nitrogen-on-oxygen substitutional defect in InGaZnO4 (amorphous, 3 K/ps cooling), host O site with Ga/Zn/Zn/In neighbours originally at 1.88/2.02/2.10/2.29 Å
functional: DD-PBE0
remark: a learned potential made the glass; not checked against measurements, and a related check on crystals missed; a single hole may be bound too weakly; one site in one model; includes a lasting rearrangement of the glass
effective correlation energy U: -0.61 eV

N on O's site in amorphous In-Ga oxide (In:Ga = 1:5), at an O site originally bonded to Ga at 1.91 Å, Ga at 2.06 Å, Ga at 2.07 Å, In at 2.33 Å
functional: HSE06 (relaxed in HSE06)
remark: a learned potential made the glass; not checked against measurements, and a related check on crystals missed; one site in one model
effective correlation energy U: -0.53 eV

O at an interstitial site in amorphous In-Ga-Zn oxide (In:Ga:Zn = 2:1:2 at. ratio), site-averaged
functional: HSE06 (relaxed in HSE06)
remark: a learned potential made the glass; not checked against measurements, and a related check on crystals missed
effective correlation energy U: -0.87 eV

Si vacancy near the interface of SiO2 on the polar faces of 4H-SiC (model 4), 4H-SiC(000-1)/SiO2, C face, interface 2, 3.8 Å inside the SiC, site coordination 4 C
functional: HISS
remark: one site in one model; the same calculation in HSE06 missed its lab check
effective correlation energy U (charge -2): 0.49 eV
effective correlation energy U (charge -3): 0.50 eV

SiO2 on a Si(001) substrate (model #3), Si dangling bond (backed by three Si, a centre of the Pb family) near the interface, 0.9 Å from interface 1 on the Si side
functional: r²SCAN
remark: one site in one model; the same calculation in HSE06 failed its lab check
effective correlation energy U (charge 0): 0.74 eV

interstitial H near the interface of amorphous SiO2 on amorphous InGaZnO4 (model 2), 0.4 Å into the amorphous SiO2 from interface 2, bonded to 1 O at charge +1, bonded to 1 Zn at charge -1
functional: r²SCAN
remark: one site in one model; the H stays a proton, with its electrons on the stack's own atoms; its depth differs with its charge; the same calculation in HSE06 missed its lab check
effective correlation energy U (charge 0): -2.33 eV

vacant Si site near the interface between a SiO2 overlayer and Si0.75Ge0.25(001) constrained to the in-plane lattice of Si, distance into Si0.75Ge0.25 from interface 2: 8.9 Å, first coordination shell of 1 Ge and 3 Si
functional: HISS
remark: one site in one model; not converged with the cell's size; the same calculation in HSE06 missed its lab check
effective correlation energy U (charge +1): 0.40 eV